r2SCAN meta-GGA predicts that zinc-blende ZnTe has a mean electron effective mass of 0.11 m_e. In experiments on it, the electron mass is 0.124 m_e.

DFT (PBE) gives monoclinic Ti₂ZrPb₃O₉ (Pm) (remark: doubtful) a mean electron effective mass of 1.19 m_e.

RPBE gives orthorhombic Zr₂SrBaO₆ (Amm2) a mean electron effective mass of 0.54 m_e.

r2SCAN meta-GGA gives eskolaite (chromium sesquioxide) a mean electron effective mass of 2.70 m_e.

PBE+D3(BJ) gives monoclinic Al₈Se₇S (Cm) (in the Ga₈Se₇S lattice) (remark: doubtful) a mean electron effective mass of 0.60 m_e.

DFT (PBE) gives rhombohedral BiSc₂LaO₆ (R32) a mean electron effective mass of 0.51 m_e.

DFT-LDA gives rhombohedral diantimony trisulfide (R3̄m) (-1% equibiaxial strain in (0001)) (remark: doubtful: the gap is so narrow that the bands may be inverted) a mean electron effective mass of 0.16 m_e.

GLLB-SC gives orthorhombic CuAgO (Cmcm) a mean electron effective mass of 2.02 m_e.

DFT-LDA gives a 2D form of GaInSSe (in-plane strain: +1%, biaxial) a mean electron effective mass of 0.19 m_e.

r2SCAN meta-GGA predicts that trigonal ZrSi₇C₈ (P3m1) has a mean electron effective mass of 0.99 m_e.

DFT (PBEsol) gives orthorhombic Al₂ScYO₆ (Imm2) a mean electron effective mass of 1.39 m_e.

vdW-DF-cx predicts that cubic MoCuCsS₄ (F4̄3m) has a mean electron effective mass of 1.11 m_e.

DFT (PBEsol) predicts that TaNbO5 (P2/m) (remark: doubtful) has a mean electron effective mass of 0.71 m_e.

DFT (PBE) predicts that rhombohedral V₃MnLi₂O₈ (R3m) (-0.5% [0001] uniaxial strain) (remark: doubtful: the gap is so narrow that the bands may be inverted) has a mean electron effective mass of 1.70 m_e.

DFT (PBE) gives delafossite-type copper tantalum nitride (remark: doubtful) a mean electron effective mass of 0.34 m_e.

mBJ predicts that monoclinic caesium dihydrogen arsenate (P2₁/m) has a mean electron effective mass of 0.84 m_e.

r2SCAN meta-GGA gives orthorhombic VTa₃O₁₀ (Amm2) (remark: doubtful) a mean electron effective mass of 1.53 m_e.

WC gives hexagonal zinc monoselenide (-1.5% equibiaxial strain in (0001)) a mean electron effective mass of 0.09 m_e. When unstrained ZnSe (zincblende, F-43m) is measured, the electron mass is 0.14 m_e.

r2SCAN+D3(BJ) gives SbOCl3 (P42/mnm) (at 1.5 GPa) a mean electron effective mass of 1.36 m_e.

mBJ predicts that CsRbCd2F6 (Fm-3m) (+2% uniaxial strain along [111]) has a mean electron effective mass of 0.55 m_e.

DFT (PBEsol) gives trigonal Zr₂HfO₆ (P3̄m1) a mean electron effective mass of 0.83 m_e.

DFT-LDA predicts that rhombohedral Al₂GaInP₄ (R3m) (remark: doubtful) has a mean electron effective mass of 0.36 m_e.

vdW-DF-C09 gives Ti2SnSiO8 (Pmmm) (at 16 GPa) a mean electron effective mass of 0.86 m_e.

DFT (PBE) predicts that Hf3SiO8 (C2/m) (-1% biaxial strain in the (010) plane) has a mean electron effective mass of 0.70 m_e.